Calculated properties

We ran PBEsol on r2SCAN geometries on Ta migration by the vacancy mechanism in NbB2 (space group P6/mmm) (on Nb's site, paired with a vacancy of Nb) (remark: the same calculation in r2SCAN missed its lab check) and found that its Ea for diffusion at constant cv is 6.49 eV. When K diffusing by the vacancy mechanism in RhAl (space group Pm-3m) (substitutional on the Rh site, paired with V_Rh) is calculated with DFT-r2SCAN (remark: this method missed its lab check; may not be converged with the cell's size; an upper bound), the Ea for diffusion at constant cv is 3.09 eV. We ran PBEsol on r2SCAN geometries on Cr diffusing by the vacancy mechanism in NbC (space group Fm-3m) (substitutional on the Nb site, paired with V_Nb) (remark: the same calculation in r2SCAN missed its lab check; the ideal crystal is unstable in this method) and found that its Ea for diffusion at constant cv is 4.51 eV. When Ir diffusing by the vacancy mechanism in MoSi2 (space group I4/mmm) (from substitutional Ir on the Si sublattice plus an Si vacancy, the most stable pair having Ir on an Mo site) is calculated with RPBE on r2SCAN geometries (remark: the same calculation in r2SCAN missed its lab check; may not be converged with the cell's size; an upper bound), the Ea for diffusion at constant cv is 0.07 eV. We ran PBEsol on r2SCAN geometries on Bi migration by the vacancy mechanism in MoN (space group Pnma) (on Mo's site, paired with a vacancy of Mo, axes b < c < a) (remark: the same calculation in r2SCAN missed its lab check; the perfect host can distort, which makes this less sure; a structure wasn't relaxed in its final electronic state) and found that its Ea for diffusion at constant cv is 2.19 eV. When Be diffusing by the vacancy mechanism in MoC (space group P-6m2) (substitutional on the C site, paired with V_C) is calculated with RPBE on r2SCAN geometries (remark: the same calculation in r2SCAN missed its lab check), the Ea for diffusion at constant cv is 1.83 eV. We ran optB86b-vdW on r2SCAN geometries on Bi diffusing by the vacancy mechanism in Ti3SiC2 (space group P63/mmc) (substitutional on the Si site, paired with V_Si) (remark: the same calculation in r2SCAN missed its lab check) and found that its Ea for diffusion at constant cv is 0.67 eV. When Zn diffusing by the vacancy mechanism in VN (space group P-6m2) (on the V sublattice, in a pair with one V vacancy) is calculated with RPBE on r2SCAN geometries (remark: the same calculation in r2SCAN missed its lab check; a structure wasn't relaxed in its final electronic state), the Ea for diffusion at constant cv is 2.00 eV. We ran RPBE on r2SCAN geometries on Ga diffusing by the vacancy mechanism in Ti2AlC (space group P63/mmc) (substitutional on the Al site, paired with V_Al) (remark: the same calculation in r2SCAN missed its lab check) and found that its Ea for diffusion at constant cv is 0.75 eV. We ran DFT-r2SCAN on Sn migration by the vacancy mechanism in WC (space group P-6m2) (on W's site, paired with a vacancy of W) (remark: this method missed its lab check) and found that its Ea for diffusion at constant cv is 3.26 eV. When Mn migration by the vacancy mechanism in HfB2 (space group P6/mmm) (on Hf's site, paired with a vacancy of Hf) is calculated with PBEsol on r2SCAN geometries (remark: the same calculation in r2SCAN missed its lab check; may not be converged with the cell's size), the Ea for diffusion at constant cv is 5.44 eV. When Ge migration by the vacancy mechanism in RuTi (space group Pm-3m) (on Ti's site, paired with a vacancy of Ti) is calculated with RPBE on r2SCAN geometries (remark: the same calculation in r2SCAN missed its lab check; an upper bound), the Ea for diffusion at constant cv is 2.49 eV. We ran PBEsol on r2SCAN geometries on In diffusing by the vacancy mechanism in TaN (space group P-6m2) (substitutional on the N site, paired with V_N) (remark: the same calculation in r2SCAN missed its lab check; may not be converged with the cell's size; a structure wasn't relaxed in its final electronic state) and found that its Ea for diffusion at constant cv is 2.96 eV. We ran RPBE on r2SCAN geometries on Ti diffusing by the vacancy mechanism in V2AlC (space group P63/mmc) (substitutional on the Al site, paired with V_Al) (remark: the same calculation in r2SCAN missed its lab check) and found that its Ea for diffusion at constant cv is 1.01 eV. When Ti diffusing by the vacancy mechanism in Ni2Si (space group Pnma) (substitutional on the Ni site, paired with a Ni vacancy, b < a < c setting) is calculated with DFT-r2SCAN (remark: this method missed its lab check), the Ea for diffusion at constant cv is 1.42 eV. When Os diffusing by the vacancy mechanism in ScAl (space group Pm-3m) (substitutional on the Al site, paired with V_Al) is calculated with DFT-r2SCAN (remark: this method missed its lab check), the Ea for diffusion at constant cv is 2.86 eV. When Co diffusing by the vacancy mechanism in CuAl2 (space group I4/mcm) (from substitutional Co on the Al sublattice plus an Al vacancy, the most stable pair having Co on an Cu site) is calculated with optB86b-vdW on r2SCAN geometries (remark: the same calculation in r2SCAN missed its lab check), the Ea for diffusion at constant cv is 0.64 eV. When Pt diffusing by the vacancy mechanism in TiSi (space group Pnma) (replacing silicon, paired with a silicon vacancy, with b < c < a) is calculated with DFT-r2SCAN (remark: this method missed its lab check; an upper bound), the Ea for diffusion at constant cv is 2.91 eV. We ran PBEsol on r2SCAN geometries on Ir diffusing by the vacancy mechanism in TaSi2 (space group P6222) (substitutional on the Ta site, paired with V_Ta) (remark: the same calculation in r2SCAN missed its lab check; an upper bound; a lower path may be missing) and found that its Ea for diffusion at constant cv is 5.48 eV. We ran optB86b-vdW on r2SCAN geometries on Be diffusing by the vacancy mechanism in V2N (space group P-31m) (on the V sublattice, in a pair with one V vacancy) (remark: the same calculation in r2SCAN missed its lab check; a structure wasn't relaxed in its final electronic state) and found that its Ea for diffusion at constant cv is 2.08 eV. When K diffusing by the vacancy mechanism in TaB2 (space group P6/mmm) (substitutional on the Ta site, paired with V_Ta) is calculated with PBEsol on r2SCAN geometries (remark: the same calculation in r2SCAN missed its lab check), the Ea for diffusion at constant cv is 6.73 eV. We ran DFT-r2SCAN on In migration by the vacancy mechanism in Ta2C (space group P-3m1) (on Ta's site, paired with a vacancy of Ta) (remark: this method missed its lab check) and found that its Ea for diffusion at constant cv is 3.05 eV. We ran optB86b-vdW on r2SCAN geometries on Sn diffusing by the vacancy mechanism in Ni2Al3 (space group P-3m1) (from substitutional Sn on the Ni sublattice plus an Ni vacancy, the most stable pair having Sn on an Al site) (remark: the same calculation in r2SCAN missed its lab check; an upper bound) and found that its Ea for diffusion at constant cv is 1.28 eV. When Ni diffusing by the vacancy mechanism in PtAl2 (space group Fm-3m) (substitutional on the Al site, paired with V_Al) is calculated with optB86b-vdW on r2SCAN geometries (remark: the same calculation in r2SCAN missed its lab check), the Ea for diffusion at constant cv is 0.87 eV.